Simulation summary

| Compound | Space group | Functional | Formation energy per atom [eV atom⁻¹] |
|---|---|---|---|
| ordered Ba$_{2.5}$Sr$_{1.5}$CaZn | Imm2 | DFT-PBEsol | 0.0 |